Calculated properties

1. Zr-Cu compound ZrCu [P21/m, #11]: r2SCAN formation energy per atom -0.13 eV/atom
2. Ba5Cr5O14 [P-3m1]: r2SCAN formation energy per atom -2.71 eV/atom
3. Ga7Ta8TcF48 (gallium tantalum technetium fluoride) [P1, #1]: r2SCAN formation energy per atom -3.01 eV/atom
4. Gd4C2I5 [C2/m, #12]: r²SCAN+rVV10 formation energy per atom -1.26 eV/atom
5. TmCuAs2 (thulium copper arsenide) [P4/nmm, #129]: r2SCAN formation energy per atom -0.91 eV/atom
6. Li3ReN3 (lithium rhenium nitride) [P21/c, #14]: r2SCAN formation energy per atom -0.66 eV/atom
7. Ca4Sb2Te [Fd-3m, #227]: r²SCAN+rVV10 formation energy per atom -1.26 eV/atom
8. MgNi4O8 (magnesium nickel oxide) [R-3m, #166]: r²SCAN+U formation energy per atom -1.19 eV/atom
9. Hg4ZnSe5 (mercury zinc selenide) [R3m, #160]: r²SCANh formation energy per atom -0.39 eV/atom
10. Y2Te4O11 [C2/c]: r2SCAN formation energy per atom -2.00 eV/atom
11. Os-Pt compound Os3Pt [I4/mmm, #139]: r2SCAN formation energy per atom 0.21 eV/atom
12. MgNiO2 (magnesium nickel oxide) [P4/mmm, #123]: HSE06 formation energy per atom -2.16 eV/atom
13. Ce3Zr5O16 (cerium zirconium oxide) [C222, #21]: r2SCAN formation energy per atom -3.69 eV/atom
14. Ba2HfTiO6 (barium hafnium titanium oxide) [P4mm, #99]: HSE06 formation energy per atom -3.34 eV/atom
15. Hg2CdSe3 (mercury cadmium selenide) [Cc, #9]: r²SCAN+rVV10 formation energy per atom -0.39 eV/atom
16. Pb3Ti2O7 (lead titanium oxide) [I4/mmm, #139]: r²SCAN+rVV10 formation energy per atom -2.32 eV/atom
17. pyrochlore Lu2Hf2O7 [Fd-3m]: r2SCAN formation energy per atom -3.76 eV/atom
18. K-Ba-Pt compound KBa2Pt [P-3m1, #164]: r²SCAN+rVV10 formation energy per atom -0.50 eV/atom
19. Ca-Ce-Pd compound Ca5CePd6 [Amm2, #38]: r2SCAN formation energy per atom -0.70 eV/atom
20. CuInGeS4 [I-4, #82]: r²SCAN+rVV10 formation energy per atom -0.54 eV/atom
21. CsMo6Se7 [R-3]: r2SCAN formation energy per atom -0.75 eV/atom
22. Pd-Cu-Al compound Pd4Cu5Al [P-1, #2]: r2SCAN formation energy per atom -0.31 eV/atom
23. Hf-Nb-Sn compound HfNbSn [Cmce, #64]: r2SCAN formation energy per atom -0.35 eV/atom
24. Y3Si6N11 [P4bm, #100]: r²SCAN+rVV10 formation energy per atom -1.59 eV/atom